Within rev-vdW-DF2, benzene adsorbed on bare β-Mo2N(001) (undissociated, 0.69 molecules/nm²) (remark: the same calculation in r2SCAN+rVV10 missed its lab check; the surface is metastable, as it has a lower form) is found to have a binding energy to the surface (negative if bound) of -2.40 eV.
Within transition-state theory on rev-vdW-DF2//r2SCAN+rVV10, the reaction O-H* + Ta(NMe2)5 → O-Ta(NMe2)4* + HNMe2 (Ta(NMe2)5 = pentakis(dimethylamido)tantalum) on amorphous SiO2 with 4.1 OH per nm² (1.45 nm² cell, gas at 10 Pa) (remark: this method missed its lab check on sticking probabilities; a lower path may exist; one patch of a glass that a learned potential made; the slab has a lower form) is found to have a log k (base 10, k in s⁻¹) for the surface reaction from the adsorbed state at 250 °C of 13.0, a log kb (base 10, backward reaction, s⁻¹) at 250 °C of 10.6 and a log10 of the reaction probability at 250 °C of 0.0.
(cyclopentadienyl)tris(dimethylamido)hafnium adsorbed on a full inhibitor layer of benzenethiol (bound by PhSH → C6H5S* + ½ H2; 5.4 per nm²) on bare Cu(111) (1.48 nm² cell, gas at 10 Pa) was studied in transition-state theory on optB88-vdW//r2SCAN+rVV10 (remark: not checked against measurements; with estimated vibrations), where its log10 θeq of the intact molecule at 250 °C, neglecting reactions equals -7.5.
Arsenic at the oxygen position in β-Ga₂O₃ (space group C2/m, monoclinic) (4-coordinate O site, mean O–Ga bond length 2.01 Å, spin-only moments 0 μB (charge +3) and 1 μB (charge +2), charge +2 in a higher-lying local minimum) was studied in HSE06 hybrid DFT (remark: it has rearranged away from the named sites; one charge is never the lowest (negative U); such values missed their lab check), where its Franck–Condon relaxation energy in charge state +3 after a vertical transition from charge state +2 equals 1.88 eV, its SHR in charge state +3, from the geometry of charge state +2 equals 53, its effective mode energy in charge state +3, one-dimensional +3/+2 configuration coordinate equals 32 meV and its effective mode energy in charge state +2, one-dimensional +3/+2 configuration coordinate equals 33 meV.
Within rev-vdW-DF2//r2SCAN+rVV10, the reaction N-H* + SiCl4 → N-SiCl3* + HCl on amorphous Si3N4 with 4.3 NH2 and 4.3 NH per nm² (1.16 nm² cell) (remark: not checked against measurements; its edge-sharing tetrahedra may be unusually reactive; one patch of a glass that a learned potential made; the slab has a lower form) is found to have a reaction energy including product desorption, relative to the separated reactants of -0.50 eV.
the gas-phase dissociative ionization e⁻ + SH(OEt) → S(OEt) + H⁺ + 2 e⁻ was studied in CCSD(T)//ωB97X-D3(BJ) (remark: not checked against measurements), where its thermodynamic threshold energy at 0 K equals 16.87 eV.
an isolated neutral Ni–Te atom pair (lowest-energy electronic state found) was studied in scalar-relativistic r2SCAN, where its HOMO eigenvalue at an interatomic distance of 0.7 Å equals -6.93 eV, its HOMO eigenvalue at an interatomic distance of 0.8 Å equals -6.47 eV, its HOMO eigenvalue at an interatomic distance of 0.9 Å equals -6.82 eV, its HOMO eigenvalue at an interatomic distance of 1 Å equals -6.05 eV, its HOMO eigenvalue at an interatomic distance of 1.1 Å equals -5.66 eV and its HOMO eigenvalue at an interatomic distance of 1.2 Å equals -5.29 eV.
tetragonal (P42/nmc) ZrO₂:Gd with Gd at a cation-site fraction of 6.25% and compensating V_O at an O-site fraction of 1.56% (lattice-matched to the polar phase's (001) plane under -3% biaxial strain, own minimum-energy orientation, cation disorder from a single Zr₃₀Gd₂O₆₃ SQS) was studied in r2SCAN+rVV10 (remark: not checked against measurements), where its pseudocubic short-axis length equals 4.935 Å, its length of the middle pseudocubic axis equals 5.118 Å and its largest of the three pseudocubic cell lengths equals 5.236 Å.
Within scalar-relativistic ωB97M-V, an isolated neutral Li–Br atom pair (lowest-energy state found, with respect to the isolated atoms) (remark: not checked against measurements) is found to have a two-body interaction energy at 0.1 Å separation of 7370.3 eV, a two-body interaction energy at 0.125 Å separation of 5120.1 eV, a two-body interaction energy at 0.15 Å separation of 3709.5 eV, a two-body interaction energy at 0.2 Å separation of 2118.2 eV, a two-body interaction energy at 0.25 Å separation of 1324.7 eV and a two-body interaction energy at 0.3 Å separation of 893.6 eV.
An O atom (of a hydroxyl; neighbours In at 2.12 Å (which has 5 O), In at 2.28 Å (6 O), In at 2.30 Å (6 O); H at 0.987 Å; 0.99 Å from the defect) at interstitial H (charge +1; as a hydroxyl; nearest metals In at 2.4 Å, Ga at 2.7 Å, In at 2.7 Å, In at 2.8 Å and In at 2.9 Å) in In-Ga-O in the amorphous phase (In:Ga at. ratio 3:1) (broadening of 1 eV, energy axis shifted so the ZnO peak matches experiment) was studied in LAK with a full core hole on r2SCAN geometries (remark: such values missed their lab check; a learned potential made the glass), where its O K-edge absorption onset at a cross section of 0.25 Mb equals 533.48 eV, its absorption-weighted mean photon energy ⟨E⟩ at the O K edge from 528 to 548 eV equals 539.36 eV, its 1st peak energy in O K-XANES (of 2 peaks) equals 536.8 eV and its O K-edge absorption peak energy (2nd of 2 peaks) equals 540.6 eV.
the gas-phase pre-insertion complex of SiH₂I₂ and SiH₂ leading to SiH₂ISiH₂I (2S+1 = 1) was studied in r2SCAN-D4//ωB97X-D3(BJ) (remark: not checked against measurements), where its ΔH_298 with respect to the isolated reactants equals -104.6 kJ mol⁻¹.
H_i near the interfaces of the HfO₂/SiO₂/Si(110) stack (5.2 Å into the amorphous HfO2 from interface 3, the second interface of SiO2 with HfO2, bonded to 1 O at charge +1, bonded to 2 Hf at charge -1) was studied in TASK (remark: one site in one model; shallow levels aren't counted; its depth differs with its charge), where its stable charge state q for EF = EV (Si) equals 1 e and its thermodynamically stable charge state for EF at the Si CBM equals -1 e.
Si-O bond breaking by HF₂⁻(aq) in SiO₂ modeled as a Si(OSiH₃)₂F-OSiH₃ cluster (1 M etchant, 3 more waters treated explicitly, associative channel) was studied in ωB97M-V/C-PCM//B3LYP-D4 (remark: this method missed its lab check; B3LYP-D4 and ωB97M-V disagree, so the saddle may be misplaced), where its overall free-energy barrier ΔG‡ (25 °C, largest climb from the reactants or any earlier minimum) equals 57.0 kJ mol⁻¹ and its log10(k_Eyring/s⁻¹) per bond at 25 °C with 1 mol/L etchant equals 2.8.
AlMe2Cl adsorbed on the bare InP(110) surface (undissociated, 0.68 molecules/nm²) was studied in HSE06-D3//r2SCAN+rVV10 (remark: the same calculation in r2SCAN+rVV10 missed its lab check), where its ΔE_ads relative to ½ [Al(CH3)2Cl]2(g) equals -1.34 eV.
Within transition-state theory on HSE06-D3(BJ)//r2SCAN+rVV10, tetrakis(dimethylamido)hafnium adsorbed on a full inhibitor layer of 2,2,6,6-tetramethyl-3,5-heptanedione (enol) (bound by Hthd + OH* → C11H19O2* + H2O; 1.7 per nm²) on amorphous HfO₂ film surface with an areal OH density of 6.7/nm² (1.19 nm² slab cell, gas phase at 10 Pa) (remark: not checked against measurements; one patch of a glass that a learned potential made; with estimated vibrations) is found to have a log10 θeq of the intact molecule at 250 °C, neglecting reactions of -9.4.
Within ωB97M-V//ωB97X-D3(BJ), gaseous InBrI (name: bromoiodoindium) is found to have an In(5s) character of the hole left by vertical ionisation of 36 %, an I(5p) character of the hole left by vertical ionisation of 25 %, a Br(4p) character of the hole left by vertical ionisation of 18 %, an In(5p) character of the hole left by vertical ionisation of 16 %, a fraction of the vertically ionized orbital outside the occupied free-atom shells of 5 % and a hole-orbital RMS radius (vertical ionisation) of 2.3 Å.
Within transition-state theory on optB88-vdW//r2SCAN+rVV10, tetrakis(dimethylamido)hafnium adsorbed on a full inhibitor layer of CF3COOH (bound by CF3COOH → C2O2F3* + ½ H2; 6.3 per nm²), less one molecule per cell, on Ru(0001) (clean surface) (1.57 nm² slab cell, gas phase at 10 Pa) (remark: not checked against measurements; the adsorbed precursor is ionized, so this holds only at about one per cell; with estimated vibrations) is found to have a log10 θeq of the intact molecule at 250 °C, neglecting reactions of -5.4.
Ru₂LaSi₂ (space group I4/mmm, tetragonal) (DFT-r2SCAN optimised crystal structure) was studied in LAK + Boltzmann transport with a constant mean free path (remark: the same calculation in r2SCAN missed its lab check; so anisotropic that a polycrystal's value can lie far from the mean), where its weak-field ordinary Hall coefficient at 295 K with the magnetic field along the a axis equals 2.53 ×10⁻¹⁰ m³/C, its weak-field ordinary Hall constant at 295 K for a c-axis field (positive if hole-like) equals 2.44 ×10⁻¹⁰ m³/C and its ordinary Hall effect (OHE) coefficient averaged over orientations at 295 K (weak field, negative for electrons) equals 2.50 ×10⁻¹⁰ m³/C.
An O atom (bonded to 3 In at 2.08 to 2.30 Å) in amorphous-phase In₂O₃ (pristine, quenched model 3) was studied in r2SCAN with semicore states (remark: such values missed their lab check; a learned potential made the glass; the sign means little, as η is near 1), where its nuclear quadrupole coupling constant C_Q of ¹⁷O equals 5.86 MHz.
B* on Si-terminated CoSi₂(111) (most favorable site, 2.0 B atoms nm⁻²) was studied in rev-vdW-DF2, where its Δz of B from the topmost clean-surface atoms (positive outward) equals 0.24 Å, its distance between B and the closest Si atom equals 1.97 Å, its distance between B and the closest Co atom equals 2.24 Å and its Bader charge of the boron atom equals -0.80 e.
Within r2SCAN with HSE06 band edges, molybdenum at the lanthanum position in hexagonal La₂O₃ (remark: a charge may not be stable) is found to have a minimum stable charge q_min of -3 e.
*CH₃CH₂OH + *Cl → *CH₃CH₂O + *HCl on Rh(111) was studied in harmonic transition-state theory on RPBE//rev-vdW-DF2 (remark: a lower path, on which other bonds change too, may exist), where its log10 k_fwd (s⁻¹ per site, unit coverages) at 200 °C equals -0.3, its log10 k_fwd (s⁻¹ per site, unit coverages) at 300 °C equals 2.3, its log10 k_fwd (s⁻¹ per site, unit coverages) at 400 °C equals 4.1 and its log10 of the backward rate constant in site⁻¹ s⁻¹ at 300 °C and unit coverages equals 11.1.
Within r2SCAN+rVV10, initially clean anatase TiO₂(101) after adsorption of 7.8 HBr/nm² (periodic surface cell, 1.16 nm² in area) (remark: a rebuilt layer, which a real surface needn't reach) is found to have a mean Bader charge of added H bonded to 1 O of 0.63 e and a mean H-O bond distance for added H coordinated to 1 O of 0.980 Å.
Within ωB97X-D3(BJ), gaseous HfEt(NMe2)2⁺ (singlet, rearranged, cation of: bis(dimethylamido)(ethyl)hafnium) is found to have a Hirshfeld charge of the hafnium atom of 0.92 e.